monoclinic NbV₃O₈ (space group C2/m, monoclinic); DFT-r2SCAN (remark: doubtful: the cell and its end members may not have kept one structure); mixing enthalpy with respect to Cmcm VO₂ and Cmcm NbO₂ -27.3 meV per atom
monoclinic Nb₃VO₈ (space group C2/m, monoclinic); DFT-PBEsol (remark: doubtful: two programs disagree under PBEsol); mixing enthalpy with respect to Cmcm VO₂ and Cmcm NbO₂ -34.25 meV per atom